First-principles data

An I atom (bonded to Hf; one of 4 alike) of intact adsorbed HfI4 on α-quartz SiO2(0001) with 9.7 geminal silanols per nm² (coverage 0.70 per nm²) was studied in PBEsol ΔSCF on r2SCAN+rVV10 geometries (remark: its lab check passed, but had no case like this), where its core-level I 3d5/2 binding energy (from the vacuum level of the adsorbate-free surface, calibrated to one measured line) equals 625.18 eV.
Substitutional N on the O site paired with substitutional N on the O site (N_O–N_O) in baddeleyite-type HfO2 (charge state -1, total spin 1/2, O sites with CN = 4 (avg. O–Hf 2.20 Å) and CN = 4 (avg. 2.20 Å), point group ≈ Ci) was studied in DD-PBE0 on HSE06 geometries (remark: this charge is never the stable one), where its net spin on all the Hf atoms equals 0.05 electrons, its net spin on all the N atoms equals 0.85 electrons and its net spin on all the O atoms equals 0.11 electrons.
N in an interstitial position (N_i) in ordered Hf0.5Zr0.5O2 in Pc (polar orthorhombic phase, Hf and Zr in alternate (001) planes, charge +2, spin 1/2, about C1 symmetry, nucleus: Hf with 7 O at 1.97 to 2.27 Å and 1 N at 2.37 Å, 2.37 Å from the atom with the most spin) was studied in r2SCAN on HSE06 geometries, where its net spin on the atom (in its Voronoi cell) equals 0.016 electrons.
Cl_O in amorphous In-Ga-Zn-O (In:Ga:Zn = 5:1:6) (site mean, EF set to the CBM, μ values = ½E(Cl2) and ½E(O2)) was studied in HSE (remark: a learned potential made the glass; not checked against measurements; some sites trap no further electrons), where its formation energy (charge +1) equals 1.34 eV.
Li-Hf co-doped wurtzite GaN with 2.08% Li and 4.17% Hf on the cation sites (relaxed lattice parameters and positions (zero stress), one Ga45Hf2LiN48 SQS, no configurational averaging) was studied in r2SCAN+rVV10, where its volume per cation site equals 22.91 Å³, its c/a ratio equals 1.622 and its mean internal parameter u equals 0.3778.
Within r2SCAN+rVV10//rev-vdW-DF2, MnP-type RhSi(011) (axes b < a < c), Si-terminated, with an atomic P adlayer (supercell area of 1.58 nm²) (remark: not checked against measurements; lies above a mixture of thinner and denser layers in rev-vdW-DF2) is found to have a mean formation energy per adsorbate (5.1 per nm², against PH3(g) and H2(g)) of -0.74 eV.
N_O in amorphous In-Ga-Zn-O (In:Ga:Zn = 1:4:1) (in place of an O atom that had three Ga neighbors at 1.88, 1.89 and 2.00 Å, Fermi level at the bottom of the conduction band, with 1/2 N2 and 1/2 O2 as references) was studied in HSE (remark: a learned potential made the glass; not checked against measurements, and a related check on crystals missed; one site in one model; may include the glass's own relaxation), where its formation energy (charge -1) equals 3.36 eV.
Within DD-PBE0 on HSE06 geometries, substitutional Si on the In site paired with a native O interstitial (Si_In–O_i) in bixbyite In2O3 (charge +2, spin 1/2, on the In site with 6 O at a mean 2.19 Å, about C1 symmetry, nucleus: In with 6 O at 2.07 to 2.49 Å, 3.09 Å from the atom with the most spin) is found to have a net spin on the atom (in its Voronoi cell) of 0.002 electrons.